| Formula | Symmetry | Functional | Remark | Result |
|---|---|---|---|---|
| (10-13) AlWCN surface | P63mc, no. 186 | r²SCAN | may be polar | surface energy 3.06 J/m² |
| LiNaCsSb | Pmn21, no. 31 | r²SCAN+rVV10 | - | bulk modulus 14 GPa |
| (31-3) Hf5O2N5 surface | C2/m, no. 12 | r²SCAN | - | work function 2.69 eV |
| Mg2PbO4 | P4122, no. 91 | HSE06 | - | formation energy -1.92 eV per atom |